Computed values

PbNiLi2O4 [P2/m, monoclinic]; DFT-PBEsol; largest spin moment on one atom: 1.547 μB
Al2Li3PdZr2 [P3m1, trigonal], fixed Zr2PdCu3Al2 cell; r²SCAN+rVV10; density of states within about 0.2 eV of the Fermi level: 0.629 states/eV per atom
Sc5Ga4 [C2/m], on the lattice of Sc5Pb4; DFT-PBEsol; density of states within about 0.2 eV of the Fermi level: 1.023 states/eV per atom
ScRbSSe [R3m, rhombohedral]; RPA@r²SCAN; formation energy: -1.95 eV/atom
cubic double perovskite TaBiBa2O6, under an applied pressure of 5 GPa; revTPSS; mean electron effective mass: 0.74 m_e
VHfSb [I4/mmm, tetragonal]; DFT-PBEsol; lowest optical phonon at the zone centre (negative if imaginary): 76.87 cm⁻¹
Zn3Mg2SSe4 [R3m, rhombohedral], (10-10)-plane biaxial strain: +3%; DFT-r2SCAN; volume: 24.2 Å³/atom
Sn3Te4 [C2/m, monoclinic]; DFT-HSE06 (remark: without LO-TO splitting); highest zone-center phonon frequency: 169 cm-1
CoPt2Mo [Cmcm, orthorhombic]; MACE-MPA-0 (machine-learned potential); formation energy: -0.22 eV/atom
Cu2ZnTiS2Se2 [Ama2]; DFT-HSE06; net magnetic moment: 0.04 μB/atom
Ga3InN2As2 [Cmm2, orthorhombic]; vdW-DF2 (remark: doubtful: it includes the strain energy of another functional's geometry); formation energy: 0.01 eV/atom
LaRhAuGa2 [P4/nmm]; rVV10; formation energy: -0.69 eV/atom
MoTiN2 [P4/mmm, tetragonal]; optB88-vdW; volume: 10.0 Å³/atom
WV3Ta2 [R-3m, rhombohedral]; DFT-PBEsol; volume: 15.2 Å³/atom
Sc6PtAl2 [P-62m]; MACE-MPA-0 (machine-learned potential); formation energy: -0.52 eV/atom
C4H5NO4S [P-1, triclinic]; MACE-MPA-0+D3(BJ) (machine-learned potential); shear modulus (Hill average): 7.97 GPa; Young's modulus (Hill average): 21.07 GPa; Poisson's ratio (Hill average): 0.322